First-principles data

When Zn6Pd3TiZr2 in Imm2, #44 is calculated with HSE06, the electronic DOS in a window of about ±0.4 eV centered on the Fermi energy is 0.363 states/eV per atom and the enthalpy of mixing ΔH_mix from the F-43m end members TiPdZn2 and ZrPdZn2 is -0.951 meV atom⁻¹. We ran optPBE-vdW on Pb2ZnBeP2As2 in P1, #1 and found that its electronic DOS in a window of about ±0.4 eV centered on the Fermi energy is 0.115 states/eV per atom. When 1T-tungsten disulfide in P-3m1, #164 is calculated with r²SCAN+rVV10, the electronic DOS in a window of about ±0.4 eV centered on the Fermi energy is 0.399 states/eV per atom. We ran TM on TaTiRu10 in Imm2 and found that its electronic DOS in a window of about ±0.4 eV centered on the Fermi energy is 1.052 states/eV per atom. We ran MN15-L on PbCdGeO4 in Pmc2_1, #26 (+1.6% biaxial strain parallel to (100)) and found that its electronic DOS in a window of about ±0.4 eV centered on the Fermi energy is 0.098 states/eV per atom. When Ta2ZrN3 in P63/mmc (on the lattice of Ta2NbN3) is calculated with r²SCAN+SOC, the electronic DOS in a window of about ±0.4 eV centered on the Fermi energy is 0.330 states/eV per atom. When Mo3VTi4C4 in R3m, #160 is calculated with HSE06, the electronic DOS in a window of about ±0.4 eV centered on the Fermi energy is 0.543 states/eV per atom. We ran r2SCAN on GaTlMg6N in F-43m, #216 and found that its electronic DOS in a window of about ±0.4 eV centered on the Fermi energy is 0.374 states/eV per atom, its highest Γ-point phonon frequency of the simulation cell is 467.4 cm-1 and its enthalpy of mixing ΔH_mix from the Fm-3m end members Mg6Tl2N and Mg6Ga2N is 5.732 meV atom⁻¹.